DFT results

Task: estimate the ωB97X-D3(BJ) result for gaseous Hf(OSi(OCH3)(OSiH3)2)(CH3O)2Cp.
Answer: molecular dipole moment 2.46 D